Relaxed structures from a DFT study of H2 adsorbed on GaN(0001), with NH2 on three in four of the top Ga atoms and NH3 on the rest

They can include metastable forms and reference structures, such as a clean host or a free molecule. Learned potentials proposed many of the starting structures, and made any amorphous part.

A slab (Ga48H38N60), relaxed in r2SCAN+rVV10 with the first 57 atoms held:
146
Lattice="11.0056 0 0 -5.5028 9.5311 0 0 0 29" pbc="T T F"
H 1.828 0.011 5
H -0.904 1.588 5
H 1.828 3.165 5
H 7.331 3.188 5
H 4.598 4.766 5
H 7.33 6.342 5
H 1.827 6.365 5
H -0.904 7.942 5
H 1.828 9.52 5
N 7.339 0.003 6.02
N 4.586 1.588 5.954
N 10.085 1.588 6.02
N 1.836 3.18 6.02
N 7.339 3.174 6.02
N -0.917 4.766 5.954
N 4.582 4.766 6.02
N -3.667 6.357 6.02
N 1.836 6.351 6.02
N -0.921 7.942 6.02
N 4.586 7.943 5.954
N -3.667 9.528 6.02
Ga 3.708 0.068 6.603
Ga 0.917 1.588 6.64
Ga 6.341 1.589 6.604
Ga 3.708 3.109 6.603
Ga -1.795 3.245 6.604
Ga 0.839 4.766 6.603
Ga 6.42 4.766 6.64
Ga -1.795 6.286 6.603
Ga 3.708 6.422 6.603
Ga 0.917 7.943 6.64
Ga 6.342 7.943 6.603
Ga 3.708 9.463 6.604
N 3.668 0 8.56
N 9.171 0 8.56
N 0.917 1.589 8.56
N 6.42 1.589 8.56
N -1.834 3.177 8.56
N 3.668 3.177 8.56
N 0.917 4.766 8.56
N 6.42 4.766 8.56
N -1.834 6.354 8.56
N 3.668 6.354 8.56
N -4.586 7.943 8.56
N 0.917 7.943 8.56
Ga 1.834 0 9.198
Ga 7.337 0 9.198
Ga -0.917 1.589 9.198
Ga 4.586 1.589 9.198
Ga 1.834 3.177 9.198
Ga 7.337 3.177 9.198
Ga -0.917 4.766 9.198
Ga 4.586 4.766 9.198
Ga -3.668 6.354 9.198
Ga 1.834 6.354 9.198
Ga -0.917 7.943 9.198
Ga 4.586 7.943 9.198
N 1.836 0.003 11.144
N -0.912 1.586 11.137
N 4.586 1.587 11.146
N 1.83 3.172 11.136
N 7.337 3.183 11.137
N -0.919 4.766 11.146
N 4.592 4.765 11.136
N 1.832 6.36 11.136
N 7.334 6.354 11.144
N -0.915 7.94 11.144
N 4.587 7.944 11.146
N 1.829 9.528 11.137
Ga 9.165 0.004 11.781
Ga 0.917 1.588 11.804
Ga 6.427 1.593 11.782
Ga 3.665 3.182 11.776
Ga 9.171 3.169 11.782
Ga 0.923 4.767 11.777
Ga 6.421 4.766 11.804
Ga 3.667 6.349 11.777
Ga -1.839 6.356 11.792
Ga -4.581 7.947 11.791
Ga 0.917 7.944 11.803
Ga -1.833 9.526 11.791
N 9.157 0.005 13.722
N 0.918 1.586 13.743
N 6.432 1.6 13.723
N 3.662 3.185 13.714
N 9.175 3.162 13.723
N 0.927 4.768 13.714
N 6.422 4.767 13.743
N 3.665 6.345 13.714
N -1.845 6.35 13.745
N 0.915 7.944 13.743
N -4.584 7.954 13.745
N -1.825 9.524 13.745
Ga 4.591 1.603 14.285
Ga -0.908 4.753 14.286
Ga 4.571 7.941 14.285
Ga 1.844 0.015 14.405
Ga 7.324 0.003 14.397
Ga 10.094 1.575 14.399
Ga 1.832 3.18 14.393
Ga 7.347 3.188 14.399
Ga 4.585 4.763 14.392
Ga 1.838 6.355 14.393
Ga 7.32 6.356 14.405
Ga -0.909 7.927 14.405
N 7.187 0.07 16.312
N 1.987 0.164 16.307
N 10.105 1.415 16.313
N 4.644 1.7 16.275
N 1.733 3.196 16.305
N 7.479 3.276 16.313
N -0.851 4.661 16.277
N 4.62 4.668 16.305
N 1.902 6.434 16.305
N 7.119 6.403 16.307
N -0.849 7.729 16.307
N 4.465 7.938 16.276
H 4.69 2.705 16.535
H -0.004 4.118 16.537
H 3.572 7.475 16.538
H 5.484 1.187 16.588
H 1.844 2.219 16.586
H -1.717 4.191 16.59
H 5.411 5.251 16.587
H -0.778 5.61 16.65
H 1 6.826 16.587
H 5.252 7.399 16.647
H 4.492 8.922 16.59
H 8.051 0.442 16.698
H 3.788 1.287 16.652
H -0.065 1.864 16.678
H 9.352 1.975 16.705
H 7.376 2.344 16.705
H 2.554 3.646 16.701
H 6.67 3.771 16.68
H 3.821 5.154 16.701
H 1.882 5.499 16.702
H -3.653 7.304 16.706
H -1.744 7.475 16.707
H 1.661 8.65 16.672
H -2.847 9.048 16.705
H 1.121 0.085 16.829
H 7.617 5.688 16.826
H -0.483 8.516 16.83
H 5.968 0.178 18.823
H 5.485 0.15 19.389

A slab (Ga48H38N60), relaxed in r2SCAN+rVV10 with the first 57 atoms held:
146
Lattice="11.0056 0 0 -5.5028 9.5311 0 0 0 29" pbc="T T F"
H 1.828 0.011 5
H -0.904 1.588 5
H 1.828 3.165 5
H 7.331 3.188 5
H 4.598 4.766 5
H 7.33 6.342 5
H 1.827 6.365 5
H -0.904 7.942 5
H 1.828 9.52 5
N 7.339 0.003 6.02
N 4.586 1.588 5.954
N 10.085 1.588 6.02
N 1.836 3.18 6.02
N 7.339 3.174 6.02
N -0.917 4.766 5.954
N 4.582 4.766 6.02
N -3.667 6.357 6.02
N 1.836 6.351 6.02
N -0.921 7.942 6.02
N 4.586 7.943 5.954
N -3.667 9.528 6.02
Ga 3.708 0.068 6.603
Ga 0.917 1.588 6.64
Ga 6.341 1.589 6.604
Ga 3.708 3.109 6.603
Ga -1.795 3.245 6.604
Ga 0.839 4.766 6.603
Ga 6.42 4.766 6.64
Ga -1.795 6.286 6.603
Ga 3.708 6.422 6.603
Ga 0.917 7.943 6.64
Ga 6.342 7.943 6.603
Ga 3.708 9.463 6.604
N 3.668 0 8.56
N 9.171 0 8.56
N 0.917 1.589 8.56
N 6.42 1.589 8.56
N -1.834 3.177 8.56
N 3.668 3.177 8.56
N 0.917 4.766 8.56
N 6.42 4.766 8.56
N -1.834 6.354 8.56
N 3.668 6.354 8.56
N -4.586 7.943 8.56
N 0.917 7.943 8.56
Ga 1.834 0 9.198
Ga 7.337 0 9.198
Ga -0.917 1.589 9.198
Ga 4.586 1.589 9.198
Ga 1.834 3.177 9.198
Ga 7.337 3.177 9.198
Ga -0.917 4.766 9.198
Ga 4.586 4.766 9.198
Ga -3.668 6.354 9.198
Ga 1.834 6.354 9.198
Ga -0.917 7.943 9.198
Ga 4.586 7.943 9.198
N 1.836 0.003 11.144
N -0.912 1.586 11.137
N 4.586 1.587 11.146
N 1.83 3.172 11.136
N 7.337 3.183 11.137
N -0.919 4.766 11.146
N 4.592 4.765 11.136
N 1.832 6.36 11.136
N 7.334 6.354 11.144
N -0.915 7.94 11.144
N 4.587 7.944 11.146
N 1.829 9.528 11.137
Ga 9.164 0.005 11.781
Ga 0.917 1.588 11.803
Ga 6.427 1.593 11.782
Ga 3.664 3.182 11.777
Ga 9.171 3.169 11.782
Ga 0.923 4.767 11.777
Ga 6.421 4.766 11.803
Ga 3.667 6.349 11.776
Ga -1.84 6.356 11.792
Ga -4.581 7.947 11.791
Ga 0.917 7.944 11.803
Ga -1.833 9.526 11.791
N 9.156 0.005 13.723
N 0.917 1.586 13.743
N 6.432 1.6 13.723
N 3.662 3.185 13.714
N 9.175 3.161 13.723
N 0.927 4.767 13.714
N 6.422 4.767 13.743
N 3.665 6.345 13.714
N -1.845 6.35 13.746
N 0.915 7.944 13.743
N -4.584 7.954 13.745
N -1.825 9.524 13.745
Ga 4.592 1.603 14.285
Ga -0.908 4.753 14.285
Ga 4.571 7.942 14.284
Ga 1.844 0.015 14.405
Ga 7.323 0.003 14.399
Ga 10.093 1.575 14.399
Ga 1.832 3.179 14.393
Ga 7.346 3.188 14.399
Ga 4.585 4.763 14.393
Ga 1.838 6.355 14.391
Ga 7.32 6.356 14.405
Ga -0.909 7.927 14.405
N 7.176 0.073 16.311
N 1.986 0.165 16.307
N 10.105 1.414 16.312
N 4.644 1.698 16.276
N 1.733 3.197 16.305
N 7.478 3.277 16.312
N -0.855 4.658 16.277
N 4.618 4.668 16.305
N 1.897 6.428 16.305
N 7.118 6.402 16.307
N -0.85 7.729 16.308
N 4.463 7.939 16.275
H 4.689 2.702 16.538
H -0.008 4.116 16.538
H 3.57 7.477 16.535
H 5.484 1.183 16.589
H 3.785 1.285 16.649
H 1.841 2.219 16.587
H -1.721 4.187 16.588
H 5.409 5.252 16.588
H 0.994 6.822 16.582
H 5.248 7.401 16.649
H 4.488 8.923 16.589
H 8.036 0.442 16.71
H -0.068 1.867 16.679
H 9.348 1.968 16.706
H 7.374 2.345 16.704
H 2.555 3.643 16.7
H 6.67 3.773 16.678
H 3.818 5.155 16.7
H 1.87 5.489 16.695
H -0.783 5.607 16.652
H -3.657 7.303 16.708
H -1.747 7.474 16.704
H 1.638 8.657 16.678
H -2.853 9.045 16.706
H 1.118 0.089 16.826
H 7.616 5.688 16.827
H -0.487 8.519 16.829
H 2.486 7.5 18.817
H 2.643 7.896 19.428

A slab (Ga48H38N60), relaxed in r2SCAN+rVV10 with the first 57 atoms held:
146
Lattice="11.0056 0 0 -5.5028 9.5311 0 0 0 29" pbc="T T F"
H 1.828 0.011 5
H -0.904 1.588 5
H 1.828 3.165 5
H 7.331 3.188 5
H 4.598 4.766 5
H 7.33 6.342 5
H 1.827 6.365 5
H -0.904 7.942 5
H 1.828 9.52 5
N 7.339 0.003 6.02
N 4.586 1.588 5.954
N 10.085 1.588 6.02
N 1.836 3.18 6.02
N 7.339 3.174 6.02
N -0.917 4.766 5.954
N 4.582 4.766 6.02
N -3.667 6.357 6.02
N 1.836 6.351 6.02
N -0.921 7.942 6.02
N 4.586 7.943 5.954
N -3.667 9.528 6.02
Ga 3.708 0.068 6.603
Ga 0.917 1.588 6.64
Ga 6.341 1.589 6.604
Ga 3.708 3.109 6.603
Ga -1.795 3.245 6.604
Ga 0.839 4.766 6.603
Ga 6.42 4.766 6.64
Ga -1.795 6.286 6.603
Ga 3.708 6.422 6.603
Ga 0.917 7.943 6.64
Ga 6.342 7.943 6.603
Ga 3.708 9.463 6.604
N 3.668 0 8.56
N 9.171 0 8.56
N 0.917 1.589 8.56
N 6.42 1.589 8.56
N -1.834 3.177 8.56
N 3.668 3.177 8.56
N 0.917 4.766 8.56
N 6.42 4.766 8.56
N -1.834 6.354 8.56
N 3.668 6.354 8.56
N -4.586 7.943 8.56
N 0.917 7.943 8.56
Ga 1.834 0 9.198
Ga 7.337 0 9.198
Ga -0.917 1.589 9.198
Ga 4.586 1.589 9.198
Ga 1.834 3.177 9.198
Ga 7.337 3.177 9.198
Ga -0.917 4.766 9.198
Ga 4.586 4.766 9.198
Ga -3.668 6.354 9.198
Ga 1.834 6.354 9.198
Ga -0.917 7.943 9.198
Ga 4.586 7.943 9.198
N 1.836 0.003 11.144
N -0.912 1.586 11.138
N 4.586 1.587 11.146
N 1.83 3.172 11.136
N 7.337 3.183 11.137
N -0.919 4.766 11.146
N 4.592 4.765 11.136
N 1.832 6.36 11.136
N 7.334 6.354 11.144
N -0.915 7.94 11.144
N 4.587 7.944 11.146
N 1.829 9.528 11.137
Ga 9.164 0.004 11.782
Ga 0.917 1.587 11.804
Ga 6.427 1.593 11.782
Ga 3.665 3.182 11.777
Ga 9.171 3.169 11.782
Ga 0.923 4.767 11.777
Ga 6.421 4.766 11.804
Ga 3.667 6.348 11.777
Ga -1.84 6.356 11.791
Ga -4.582 7.947 11.792
Ga 0.917 7.944 11.803
Ga -1.833 9.526 11.791
N 9.156 0.005 13.723
N 0.917 1.586 13.743
N 6.432 1.6 13.723
N 3.662 3.185 13.714
N 9.175 3.161 13.723
N 0.927 4.767 13.714
N 6.422 4.767 13.743
N 3.665 6.345 13.715
N -1.845 6.35 13.745
N 0.916 7.944 13.742
N -4.584 7.954 13.746
N -1.825 9.524 13.745
Ga 4.592 1.603 14.285
Ga -0.909 4.753 14.285
Ga 4.571 7.941 14.286
Ga 1.845 0.014 14.405
Ga 7.323 0.003 14.399
Ga 10.093 1.575 14.399
Ga 1.832 3.179 14.393
Ga 7.346 3.188 14.399
Ga 4.585 4.762 14.393
Ga 1.838 6.355 14.392
Ga 7.319 6.356 14.405
Ga -0.909 7.927 14.403
N 7.177 0.073 16.313
N 1.984 0.165 16.308
N 10.105 1.415 16.313
N 4.643 1.698 16.276
N 1.733 3.196 16.305
N 7.478 3.277 16.313
N -0.854 4.66 16.275
N 4.62 4.668 16.305
N 1.901 6.432 16.305
N 7.12 6.402 16.307
N -0.852 7.729 16.307
N 4.462 7.939 16.277
H 4.689 2.703 16.537
H -0.006 4.119 16.537
H 3.569 7.477 16.538
H 5.484 1.184 16.589
H 3.785 1.286 16.649
H 1.843 2.219 16.587
H -1.719 4.188 16.589
H 5.411 5.251 16.587
H 0.999 6.824 16.587
H 4.489 8.924 16.59
H 8.037 0.446 16.707
H -0.068 1.871 16.678
H 9.348 1.97 16.705
H 7.37 2.345 16.705
H 2.554 3.645 16.701
H 6.671 3.776 16.678
H 3.82 5.155 16.7
H 1.879 5.496 16.7
H -0.784 5.608 16.651
H -3.66 7.303 16.709
H 5.248 7.401 16.651
H -1.753 7.478 16.695
H 1.646 8.655 16.678
H -2.858 9.043 16.711
H 1.115 0.094 16.826
H 7.623 5.691 16.827
H -0.493 8.522 16.826
H -1.448 6.493 18.998
H -1.994 6.108 19.323

A slab (Ga48H38N60), relaxed in r2SCAN+rVV10 with the first 57 atoms held:
146
Lattice="11.0056 0 0 -5.5028 9.5311 0 0 0 29" pbc="T T F"
H 1.828 0.011 5
H -0.904 1.588 5
H 1.828 3.165 5
H 7.331 3.188 5
H 4.598 4.766 5
H 7.33 6.342 5
H 1.827 6.365 5
H -0.904 7.942 5
H 1.828 9.52 5
N 7.339 0.003 6.02
N 4.586 1.588 5.954
N 10.085 1.588 6.02
N 1.836 3.18 6.02
N 7.339 3.174 6.02
N -0.917 4.766 5.954
N 4.582 4.766 6.02
N -3.667 6.357 6.02
N 1.836 6.351 6.02
N -0.921 7.942 6.02
N 4.586 7.943 5.954
N -3.667 9.528 6.02
Ga 3.708 0.068 6.603
Ga 0.917 1.588 6.64
Ga 6.341 1.589 6.604
Ga 3.708 3.109 6.603
Ga -1.795 3.245 6.604
Ga 0.839 4.766 6.603
Ga 6.42 4.766 6.64
Ga -1.795 6.286 6.603
Ga 3.708 6.422 6.603
Ga 0.917 7.943 6.64
Ga 6.342 7.943 6.603
Ga 3.708 9.463 6.604
N 3.668 0 8.56
N 9.171 0 8.56
N 0.917 1.589 8.56
N 6.42 1.589 8.56
N -1.834 3.177 8.56
N 3.668 3.177 8.56
N 0.917 4.766 8.56
N 6.42 4.766 8.56
N -1.834 6.354 8.56
N 3.668 6.354 8.56
N -4.586 7.943 8.56
N 0.917 7.943 8.56
Ga 1.834 0 9.198
Ga 7.337 0 9.198
Ga -0.917 1.589 9.198
Ga 4.586 1.589 9.198
Ga 1.834 3.177 9.198
Ga 7.337 3.177 9.198
Ga -0.917 4.766 9.198
Ga 4.586 4.766 9.198
Ga -3.668 6.354 9.198
Ga 1.834 6.354 9.198
Ga -0.917 7.943 9.198
Ga 4.586 7.943 9.198
N 1.836 0.003 11.144
N -0.912 1.586 11.137
N 4.586 1.587 11.146
N 1.83 3.172 11.136
N 7.337 3.183 11.137
N -0.919 4.766 11.146
N 4.592 4.765 11.136
N 1.832 6.36 11.136
N 7.334 6.354 11.144
N -0.915 7.94 11.144
N 4.587 7.944 11.146
N 1.829 9.528 11.137
Ga 9.164 0.004 11.782
Ga 0.917 1.588 11.803
Ga 6.427 1.593 11.782
Ga 3.665 3.182 11.777
Ga 9.171 3.169 11.782
Ga 0.923 4.767 11.777
Ga 6.421 4.766 11.803
Ga 3.667 6.349 11.777
Ga -1.84 6.356 11.791
Ga -4.582 7.947 11.791
Ga 0.917 7.944 11.803
Ga -1.833 9.526 11.791
N 9.156 0.005 13.723
N 0.917 1.587 13.742
N 6.432 1.6 13.723
N 3.662 3.185 13.714
N 9.175 3.161 13.723
N 0.927 4.767 13.714
N 6.422 4.767 13.742
N -1.845 6.35 13.745
N 3.665 6.345 13.714
N 0.915 7.944 13.743
N -4.584 7.954 13.745
N -1.825 9.524 13.745
Ga 4.592 1.602 14.285
Ga -0.908 4.753 14.285
Ga 4.571 7.941 14.285
Ga 1.844 0.015 14.403
Ga 7.323 0.003 14.399
Ga 10.093 1.575 14.399
Ga 1.832 3.179 14.392
Ga 7.346 3.188 14.399
Ga 4.585 4.762 14.392
Ga 1.838 6.355 14.392
Ga 7.32 6.356 14.404
Ga -0.91 7.927 14.405
N 7.18 0.072 16.313
N 1.988 0.164 16.306
N 10.105 1.415 16.313
N 4.643 1.695 16.276
N 1.733 3.196 16.305
N 7.478 3.277 16.313
N -0.852 4.662 16.277
N 4.619 4.667 16.305
N 1.903 6.432 16.305
N 7.119 6.399 16.307
N -0.849 7.729 16.307
N 4.464 7.939 16.277
H 4.689 2.699 16.538
H -0.005 4.12 16.538
H 3.571 7.476 16.538
H 5.484 1.18 16.588
H 3.784 1.281 16.648
H 1.843 2.219 16.586
H -1.718 4.192 16.59
H 5.41 5.252 16.586
H -0.78 5.613 16.648
H 1.002 6.825 16.587
H 5.25 7.402 16.65
H 4.489 8.924 16.589
H 8.04 0.448 16.704
H -0.066 1.865 16.678
H 9.351 1.974 16.705
H 7.375 2.344 16.704
H 2.555 3.644 16.7
H 6.667 3.771 16.677
H 3.82 5.155 16.699
H 1.88 5.495 16.699
H -3.651 7.296 16.712
H -1.743 7.481 16.712
H 1.652 8.655 16.678
H -2.852 9.037 16.697
H 1.121 0.081 16.825
H 7.617 5.68 16.821
H -0.477 8.516 16.827
H -2.932 7.625 19.196
H -2.845 8.362 19.164
